short-circuited Mo(110)/Hf0.5Zr0.5O2(001)/Mo(110) capacitor with a polar Pca2_1 film, 8 cation planes thick, ordered alloy, bcc Mo strained to fit the film, abrupt single-domain model, polarization counted from cubic fluorite, with 1/2 O removed and 1/2 F added for each outermost cation at its top interface, polarized away from the top interface / LDA on r²SCAN+rVV10 geometries (remark: not checked against measurements) / shift of the top interface's electron barrier from the stoichiometric interface's: -0.07 eV
short-circuited Ru(0001)/Hf0.5Zr0.5O2(111)/Ru(0001) capacitor with a polar Pca2_1 film, 6 cation layers, ordered alloy, hcp Ru strained to match the film, abrupt interfaces, single domain, P referenced to cubic fluorite, 1/2 extra O per outermost cation at the top interface, P pointing away from that interface / LDA on r²SCAN+rVV10 geometries (remark: not checked against measurements) / shift of the top interface's electron barrier from the stoichiometric interface's: 0.44 eV
a shorted capacitor of polar (Pca21) Hf0.5Zr0.5O2 (001) between W(110) electrodes, 8 cation planes thick, ordered alloy, bcc W strained to fit the film, abrupt single-domain model, polarization counted from cubic fluorite, with Al in place of all the outermost cations and 1/2 O removed for each outermost cation at its top interface, polarized toward the top interface / r²SCAN+rVV10 (remark: not checked against measurements) / shift of the top interface's electron barrier from the stoichiometric interface's: -0.44 eV